First-principles data

Crystal; Symmetry; Theory; Theoretical density [g/cc]; Energy above the lowest-energy combination of other phases [meV atom⁻¹]; E_coh [eV/atom]
orthorhombic Na2HgSnS4; No. 31; r²SCAN; 3.77; 43; 3.00